Calculated properties

Calculations on a neutral native Li interstitial in monoclinic Li4Ba3Bi4 [C2/m, #12] (pure-element reservoirs, 33-atom supercell) with DFT-r2SCAN yield a formation enthalpy of 0.06 eV. With r2SCAN-L, we obtain for tetragonal Pd4CuNiIn6 [I4/mmm, #139] a calculated bandgap energy of 0.00 eV. With DFT-HSE06, we obtain for cubic Ti2Ni [Fd-3m, #227] a density of states within about 0.4 eV of the Fermi energy of 0.513 states/eV per atom. Calculations on a freestanding sheet of monoclinic TaWMo3S10 [Cm, #8] (1 ML) with HSE06+D3(BJ) yield a density of states within about 0.2 eV of the Fermi energy of 0.146 states/eV per atom. Calculations on the (100) facet of tetragonal YRh2Zn4 [P4_2/mnm, #136] (d_slab = 7.4 Å) with DFT-HSE06 (remark: doubtful) yield a density of states within about 0.2 eV of the Fermi energy of 0.302 states/eV per atom. In experiments on MgCu2SiS4 (Pmn21), the band gap is 3.2 eV (orthorhombic). Calculations on wurtzite-stannite MgCu2SiS4 with evGW@r2SCAN yield a calculated largest eigenvalue gap in the neighborhood of the Fermi level of 2.966 eV and a calculated HOMO-LUMO energy gap ΔEHL of 2.966 eV. Calculations on the (010) facet of monoclinic LaPd2Sn2 [C2/m, #12] (d_slab = 13.6 Å) with DFT-r2SCAN yield an electron work function of 3.96 eV. With DFT-PBEsol, we obtain for C substituting for N in Li3N [P6/mmm] (1 in 8) a substitution energy of 3.98 eV.